Within HSE06, a neutral vacancy on the tungsten sublattice (site 2 of 2) in monoclinic CuInW₂O₈ (P2, No. 3) (simulation box of 24 atoms) is found to have a mean radial displacement of the defect's first coordination shell (positive outward) of 0.235 angstrom and a maximum host-atom displacement of 0.501 angstrom. The (100) surface of tetragonal CsCdAs (P4/nmm, No. 129) (thickness t = 6.9 Å) was studied in r²SCAN, where its calculated VBM–CBM gap equals 0.63 eV. Within AM05, the (101) surface of tetragonal BaMg₂Bi₂ (I4/mmm, No. 139) (thickness t = 13.2 Å) is found to have a calculated minimum direct band gap of 0.742 eV. Within r²SCAN, triclinic La₂IrAgZn (P-1, No. 2) is found to have a N(E) within ~0.4 eV of E_F of 0.653 states/eV per atom. A neutral vacancy on the nitrogen sublattice (next to 2 Al and 2 Ga) in orthorhombic ScGaAlN₃ (Cmc2₁, No. 36) (24-atom supercell, elemental reference states) was studied in LAK (remark: doubtful: it includes the strain energy of another functional's geometry), where its energy of formation equals 4.94 eV. Within r²SCAN, a neutral vacancy on the indium sublattice (site 1 of 7) in rhombohedral In₇P₂As₄Sb (R3m, No. 160) (simulation box of 42 atoms) (remark: doubtful: the moment doesn't fit the electron count, so bands are partly filled on this k-mesh) is found to have a calculated energy separation between the highest filled and lowest empty states of 0.000 eV. YCo3Ir2 (P6/mmm) was studied in LDA, where its N(E) within ~0.4 eV of E_F equals 1.657 states/eV per atom, its degree of spin polarisation around E_F equals -34.34 % and its maximum spin magnetic moment on a single atom equals 1.193 μ_B. Within LDA, the (010) surface of CdZn2Se3 (Cc) (6.1 Å film) is found to have an E_vac − E_VBM of 5.82 eV. Within PBEsol+U, cubic Sr₂UNiO₆ (Fm-3m, No. 225) is found to have a calculated VBM–CBM gap of 1.45 eV. Within HSE06, the (100) surface of tetragonal TiMnO₄ (I-4m2, No. 119) (thickness t = 3.7 Å) is found to have an E_vac − E_VBM of 7.99 eV. Within PET-OMat-S (machine-learned potential), the (10-10) surface of Mg2RhAl3 (P63/mmc) (13.6 Å film) is found to have a γ_surf of 0.86 J m⁻². Within r²SCAN, the (10-10) surface of trigonal CsKNaP (P-3m1, No. 164) (thickness t = 4.5 Å) is found to have an average nearest-neighbor distance of 3.051 angstrom, a z_max − z_min of the slab's atomic positions of 3.933 angstrom and a minimum distance between any two atoms of 2.613 angstrom. The (010) surface of K2HSBr (P21/m) (7.2 Å film) was studied in r²SCAN+D4, where its γ_surf equals 0.28 J m⁻². tetragonal Ti₂PdNi₂ (P4/mbm, No. 127) was studied in MACE-MPA-0 (machine-learned potential), where its VRH shear modulus G equals 49.00 GPa, its Young's modulus (Voigt–Reuss–Hill average) equals 132.1 GPa, its c11 equals 212.8 GPa, its c12 equals 114.5 GPa, its c13 equals 119.6 GPa and its c33 equals 177.6 GPa. A neutral vacancy on the niobium sublattice (site 2 of 2) in trigonal Nb₂WMoSe₈ (P3m1, No. 156) (simulation box of 36 atoms) was studied in rev-vdW-DF2, where its N(E) within ~0.4 eV of E_F equals 0.382 states/eV per atom. Within mBEEF, neutral hydrogen at an interstitial site in cubic Ag₄SnBi (F-43m, No. 216) (24-atom supercell, elemental reference states) (remark: doubtful: it includes the strain energy of another functional's geometry) is found to have an energy of formation of 0.53 eV. The (100) surface of tetragonal Mg₂Zn₃Te₅ (I-4m2, No. 119) (thickness t = 6.6 Å) was studied in HSE12, where its electron affinity χ equals 3.28 eV. Within PET-MAD-S 1.6 (machine-learned potential), Cd substituting for Al (site 6 of 10) in AgAl5 (P3m1) (1 in 40) is found to have an energy of substitution of 0.57 eV. Within TM, a neutral Si vacancy (site 2 of 3) in La2Rh3AlSi4 (P-4m2) (30-atom cell) (remark: doubtful: the average over energy may be far from the value at the Fermi level itself, and can even change the other way) is found to have a N(E) within ~0.4 eV of E_F of 0.572 states/eV per atom. Within SevenNet-l3i5 (machine-learned potential), tetragonal W₂Co (I4/mcm, No. 140) is found to have a mean atomic volume of 14.2 Å³/atom. Within PET-MAD-S 1.6 (machine-learned potential), monoclinic Ba₂Mg₂Au₂SiGe₃ (C2, No. 5) is found to have a compression modulus of 61 GPa. Within PBEsol, H substituting for O (next to 1 Cu and 2 Mo) in CuMoO4-III (P-1) (12.5% H) (remark: not the ground state; doubtful: the moment doesn't fit the electron count, so bands are partly filled on this k-mesh) is found to have a N(E) within ~0.4 eV of E_F of 0.292 states/eV per atom, a degree of spin polarisation around E_F of -41.71 %, a total spin moment per cell of 0.895 μ_B and a maximum spin magnetic moment on a single atom of 0.380 μ_B. The (001) surface of tetragonal VO (P4/nmm, No. 129) (thickness t = 13.4 Å) was studied in LDA+SOC, where its N(E) within ~0.2 eV of E_F equals 1.053 states/eV per atom, its maximum spin magnetic moment on a single atom equals 0.749 μ_B and its max. abs. orbital moment on a single atom equals 0.008 μ_B. A neutral vacancy on the iridium sublattice in cubic NaCaIrH₆ (F-43m, No. 216) (72-atom supercell, elemental reference states) was studied in AM05 (remark: doubtful: it includes the strain energy of another functional's geometry), where its energy of formation equals 8.03 eV.